First-principles data

evGW@r2SCAN run on Sr2IrH5 (I4mm, No. 107), uniaxial strain ε = +2.4% along [001] finished: calculated Eg^dir = 1.928 eV
HSE run on CdTiTeO6 (P312, No. 149), in the unit cell of MgTiTeO6 finished: calculated Eg^dir = 4.282 eV
GW (G₀W₀@r2SCAN) run on TiRuTe (F-43m, No. 216) finished: calculated Eg^dir = 1.415 eV
HSEsol run on wurtzite CdSe (P6_3mc, No. 186), under biaxial strain of +2% in the (10-10) plane finished: calculated Eg^dir = 1.318 eV, E_strained − E_unstrained = 5.212 meV per atom, avg. in-plane stress (+ = tension) = 1.511 GPa; vs measured: unstrained CdSe (hexagonal, P63mc): band gap = 1.75 eV
B1WC run on KScO2 (P6_3/mmc, No. 194) finished: calculated Eg^dir = 5.811 eV
HSE run on KCa2InBr6 (R3, No. 146), in the unit cell of KSr2InBr6 finished: calculated Eg^dir = 4.675 eV
SOGGA11 run on Na2LaBiSe4 (P2/m, No. 10) finished: calculated Eg^dir = 2.198 eV
DFT-LDA run on KN3 (R-3m), +2.25% shear strain between [1-100] and [11-20] finished: calculated Eg^dir = 4.259 eV
revPBE0+SOC run on Li2TaNbO6 (Amm2, No. 38), under biaxial strain of -0.5% in the (001) plane finished: calculated Eg^dir = 5.889 eV
GGA-PBEsol run on Al2CO (P-4m2, No. 115), +2% biaxial strain parallel to (001), zero out-of-plane strain finished: calculated Eg^dir = 1.335 eV
B3LYP run on Cu3VS3Se (R3m, No. 160), uniaxial strain ε = +1.5% along [11-20] finished: calculated Eg^dir = 2.597 eV, E_strained − E_unstrained = 0.714 meV per atom, σ_uniaxial (tensile > 0) = 0.687 GPa
DD-PBE0 run on Cs2Na2HgSb2 (R-3m, No. 166), in the unit cell of Cs2Na2HgAs2 finished: calculated Eg^dir = 1.926 eV
HSE run on SrMg7O8 (P3m1, No. 156) finished: calculated Eg^dir = 4.744 eV
r2SCAN0+SOC run on AgInAt4 (I-4) finished: calculated Eg^dir = 2.076 eV
HSE run on Cu2CdGeTe4 (I-42m), at 2 GPa finished: calculated Eg^dir = 0.858 eV
DFT-LDA run on Na2Ga2O2SSe (Pm, No. 6), under biaxial strain of -1% in the (001) plane finished: calculated Eg^dir = 2.179 eV